Simulation summary

PdMn in Pm-3m, no. 221, at 10 GPa; DFT-PBE; net spin moment 2.22 μB/atom